wurtzite AlN doped with Zr (12.5% of cation sites), charge-compensated by cation vacancies (4.17% of cation sites), relaxed lattice parameters and positions (zero stress), one Al40Zr6N48 SQS, no configurational averaging; DFT-LDA (remark: the same calculation in r2SCAN+rVV10 missed its lab check); thickness-mode electromechanical coupling coefficient kt²: 16.7 %
gaseous AlH2, name: aluminium dihydride; binary-encounter-Bethe (BEB) theory on Hartree-Fock orbitals with an ωB97M-V threshold (remark: not checked against measurements); Maxwell-averaged electron ionisation rate coefficient ⟨σv⟩ at Te = 2 eV: 5.4e-16 m³/s; Maxwell-averaged electron ionisation rate coefficient ⟨σv⟩ at Te = 3 eV: 2.9e-15 m³/s; Maxwell-averaged electron ionisation rate coefficient ⟨σv⟩ at Te = 5 eV: 1.3e-14 m³/s; Maxwell-averaged electron ionisation rate coefficient ⟨σv⟩ at Te = 10 eV: 4.9e-14 m³/s